DFT results

When tetrakis(dimethylamido)hafnium adsorbed on a full inhibitor layer of butanethiol (bound by BuSH → C4H9S* + H*; 0.7 per nm²) on dried amorphous SiO2 with 1.4 × 10¹⁴ free OH/cm² and strained, exposed surface Si (at a gas pressure of 10 Pa, in a 1.45 nm² simulation cell) is calculated with transition-state theory on optB88-vdW//r2SCAN+rVV10 (remark: not checked against measurements; one patch of a glass that a learned potential made; the slab has a lower form; with estimated vibrations), the log10 of the equilibrium fractional coverage by the intact molecule, ignoring reactions (250 °C) is -0.7. When the reaction SiH4(g) + H* → SiH3* + H2(g) (exchange with a surface group; the molecule's Si atom gives one of its own H atoms to the leaving group, and takes the surface's) at a surface Ga atom on H-covered GaN(0001) (H on three top atoms in four, 1.05 nm² cell) is calculated with rev-vdW-DF2//r2SCAN+rVV10 (remark: not checked against measurements), the adsorption energy before reaction (negative if bound) is -0.54 eV, the reaction energy (from the separated reactants to the separated products) is -0.18 eV, the reaction energy (from the separated reactants to the adsorbed products, before desorption) is -0.35 eV and the desorption energy of the gaseous product is 0.17 eV. We ran B2GP-PLYP-D3(BJ)//ωB97X-D3(BJ) on the gas-phase ion-pair formation e⁻ + GaMeI2 → GaMeI⁺ + I⁻ + e⁻ (remark: not checked against measurements) and found that its thermochemical threshold energy at 0 K is 6.85 eV. When a C atom (bonded to 3 H and O) of intact adsorbed MeOH on bare InP(110) (coverage 0.68 per nm²) is calculated with HSE06 ΔSCF on r2SCAN+rVV10 geometries (remark: its lab check passed, but had no case like this), the core-level C 1s binding energy (from the vacuum level of the adsorbate-free surface, calibrated to one measured line) is 291.70 eV. When an O atom (bonded to 1 In, 1 Ga and 1 Zn at 1.80 to 2.06 Å) in amorphous-phase InGaZnO4 (melt-quench model no. 3, without defects) is calculated with HSE06 on r2SCAN geometries (remark: such values missed their lab check; a learned potential made the glass), the quadrupole coupling C_Q of ¹⁷O is 5.77 MHz. We ran PBEsol on HSE06 geometries on interstitial Hf in monoclinic HfO2 (P21/c) (charge +1, spin 1/2, about C1 symmetry, nucleus: Hf with 7 O at 2.04 to 2.25 Å, 5.26 Å from the atom with the most spin) (remark: hardly checked against measurements for such a metal; the orbital term is left out, and may be large; the isotropic part lacks core polarization) and found that its isotropic ¹⁷⁷Hf hyperfine coupling a is 15.0 MHz and its axial ¹⁷⁷Hf hyperfine coupling b (A∥ = a + 2b) is 0.50 MHz. We ran r2SCAN ΔSCF on r2SCAN+rVV10 geometries on an I atom (in H2ISi; bonded to Si, and to Ge of the surface) of reacted SiH2I2 (split into H2ISi (on Ge) and I (on Ge)) on bare Ge(100), with buckled dimers (p(2×2)) (coverage 0.78 per nm²) (remark: not checked against measurements; other products may be lower) and found that its core-level I 3d5/2 binding-energy shift (relative to I bonded to Si in gaseous SiH2I2) is -1.30 eV, its initial-state part of the I 3d5/2 shift (relative to I bonded to Si in gaseous SiH2I2) is 0.94 eV and its final-state (screening) part of the I 3d5/2 shift (relative to I bonded to Si in gaseous SiH2I2) is -2.24 eV. When thermal ALD of TiAl on Al-terminated γ-TiAl(110) from TiBr4, then Al(N(CH3)2)3, then H2 (doses: 10 Pa for 2 s then 100 Pa for 10 s then 100 Pa for 10 s, with 5 s purges) is calculated with a mean-field microkinetic model on rev-vdW-DF2 (worse than guessing on published processes) (remark: this model missed its lab check; saturation is unsure, as dense layers rebuild the surface; no growth of TiAl, with solid TiC favoured; that may be false, as this functional puts deposition too far uphill), the net Al growth per cycle (100 °C) is 0.00 atoms/nm² and the net Ti growth per cycle (100 °C) is 0.00 atoms/nm². When Rh2Si(001) (Pnma) (outer planes as cut: Si/Rh/Rh/Si at depths of 0.0/0.3/1.3/1.6 Å, axes: 5.5 × 3.9 × 7.4 Å) is calculated with rev-vdW-DF2 (remark: not checked against measurements), the work function is 4.90 eV. We ran HSE06 on r2SCAN geometries on a Zn atom (neighbours O at 1.93, 1.96 and 2.00 Å; nearest metal Zn at 2.86 Å; 1.95 Å from the defect) at an O vacancy holding one H (charge 0; as H on metal; the missing O was bonded to 1 In and 3 Zn; nearest metals In at 1.9 Å, Zn at 1.9 Å, In at 2.4 Å, In at 2.6 Å and Zn at 3.2 Å) in indium zinc oxide (amorphous, 1 In per 2 Zn) (remark: a learned potential made the glass; it may ionize in a larger cell; this form is never the stable one in HSE06) and found that its net s spin on the atom (in its PAW sphere) is 0.047 electrons, its net p spin on the atom (in its PAW sphere) is 0.042 electrons and its net d spin on the atom (in its PAW sphere) is 0.002 electrons. When the reaction Ru(cymene)(chd) → C16H21Ru* + H* (by C-H scission; Ru(cymene)(chd) = (1,3-cyclohexadiene)(p-cymene)ruthenium) at a full inhibitor layer of acetylacetone (enol) (bound by Hacac → C5H7O2* + ½ H2; 2.5 per nm²), less one molecule per cell, on clean Ru(0001) surface (at a gas pressure of 10 Pa, in a 1.57 nm² simulation cell) is calculated with transition-state theory on rev-vdW-DF2//r2SCAN+rVV10 (remark: not checked against measurements; a spectator ligand has slipped on or left its metal; other bonds change too; the top may be a constrained point on the way into the layer; with estimated vibrations), the log10 of the reverse rate constant in s⁻¹ (250 °C) is 7.9. When the reaction [C4H7O]* + Mo(NtBu)2(NMe2)2 → NMe2* + [C4H7O]Mo(NtBu)2(NMe2)* (Mo(NtBu)2(NMe2)2 = bis(tert-butylimido)bis(dimethylamido)molybdenum) at a full inhibitor layer of butanal (bound by butanal → C4H7O* + ½ H2; 4.0 per nm²), less one molecule per cell, on bare W(110) (1.48 nm² cell) is calculated with optB88-vdW//r2SCAN+rVV10 (remark: not checked against measurements; an unconfirmed saddle; its electronic state is in doubt), the transition-state energy (relative to the separated reactants) is 0.95 eV and the activation barrier (from the adsorbed state) is 2.22 eV. We ran RPBE on interstitial H at the (110) twin boundary in MnP-type NiSi (one solute atom per 0.68 nm²) (remark: not checked against measurements) and found that its segregation energy from an interstitial site in bulk NiSi (negative if bound) (most stable site) is -0.06 eV. When α-PbO2-type TiO2 with 1 In for Ti and 1 F for O in 8 formula units (lowest arrangement found, stress-free) is calculated with r2SCAN+rVV10 (remark: this method missed its lab check; these methods wrongly put other TiO2 phases below rutile; the α-PbO2-type cell's phonons weren't tested), the energy relative to the rutile phase is -19.9 meV per formula unit. When the gas-phase dissociative electron attachment e⁻ + EtNH2 → CH3CHNH2⁻ + H (parent molecule: ethylamine) is calculated with PBE0-D3(BJ)//ωB97X-D3(BJ) (remark: not checked against measurements), the thermochemical threshold energy at 0 K is 4.30 eV. We ran binary-encounter-Bethe (BEB) theory on Hartree-Fock orbitals with an ωB97M-V threshold on gaseous SbF2Br (name: bromodifluoroantimony) (remark: not checked against measurements) and found that its peak total electron-impact ionization cross section is 8.83 Å² and its electron energy at the peak of the ionization cross section is 80 eV. When MoBr4 + SiH4 → MoH(SiH3)Br4 (gas phase, oxidative addition) is calculated with ωB97M-V on a saddle from the learned potential OrbMol-v2 (remark: not checked against measurements; DFT didn't confirm this saddle), the transition-state electronic energy relative to the separated reactants (singlet path) is 102.4 kJ/mol. We ran DD-r2SCAN on Pt_Hf in HfZrO4 (Pc) (chemically ordered alloy, most stable configuration at every charge state) (remark: not checked against measurements) and found that its transition level above valence band (0/-1) is 3.12 eV, its pressure coefficient of the transition level's height above the valence band (0/-1) is 0 meV/GPa and its pressure coefficient of the transition level's depth below the conduction band (0/-1) is 13 meV/GPa. We ran RPBE//rev-vdW-DF2 on TaNF3* dissociation into TaF3* and N* on the N-terminated ε-TaN(10-11) surface (remark: this method puts whole depositions too far uphill) and found that its reaction energy (each species adsorbed separately) is 0.80 eV. We ran rev-vdW-DF2 on the reaction SiCl2N(CH3)2* → N(CH3)2* + SiCl2* on Si/Ti-terminated C54-TiSi2(131) (axes a < b < c) (remark: not checked against measurements) and found that its reaction energy (each species adsorbed separately) is -0.47 eV. When the gas-phase dissociative electron attachment e⁻ + Cr(CO)6 → Cr(CO)5⁻ + CO is calculated with r2SCAN-D4//ωB97X-D3(BJ) (remark: not checked against measurements), the thermochemical threshold energy at 0 K is -0.49 eV. When a surface Mo atom (bonded to O and 10 Mo, and to 2 C of the adsorbate; 0.9 Å below the adsorbate-free surface's top heavy atom) beside intact adsorbed tricarbonyl(1,3-cyclohexadiene)ruthenium on Mo(110) slab with a p(2×1) array of O adatoms in threefold-coordinated hollows (½ monolayer) (surface concentration Γ = 0.89 nm⁻²) is calculated with r2SCAN ΔSCF on r2SCAN+rVV10 geometries (remark: its lab check passed, but had no case like this; at best metastable, as a reacted form is lower), the core-level Mo 3d5/2 binding energy (from the Fermi level, calibrated to one measured line) is 228.41 eV, the core-level Mo 3d5/2 binding-energy shift (relative to the substrate's own line) is 0.51 eV, the initial-state part of the Mo 3d5/2 shift (relative to the substrate's own line) is 0.66 eV and the final-state (screening) part of the Mo 3d5/2 shift (relative to the substrate's own line) is -0.15 eV. When the aqueous equilibrium [Si(C2H4NO2)(OH)3] + H2O ⇌ [Si(C2H4NO2)(OH)4]⁻ + H⁺ (ligand, in any protonation state: glycinate) is calculated with ωB97M-V/C-PCM//B3LYP-D4 with no outer waters and a literature proton hydration energy (remark: the same calculation in ωB97M-V/SMD missed its lab check), the pKa at 25 °C is 9.7. When the etch step (*Si)SiCl3 → *SiCl + SiCl2(g) (SiCl2 leaving; once the site has reacted with 2 Cl2; Ge in place of one of the site's Si neighbours) on Cl-terminated Si(100)-(2×1), one Cl per dimer atom (1.18 nm^2 surface supercell) is calculated with transition-state theory on r2SCAN+rVV10 (remark: this method missed its lab check on barriers; includes the strain of a crowded layer), the log10 of the rate constant of crossing the barrier in s⁻¹ (25 °C) is -2.4, the log10 of the rate constant of crossing the barrier in s⁻¹ (250 °C) is 4.3 and the log10 of the rate constant of crossing the barrier in s⁻¹ (600 °C) is 7.8.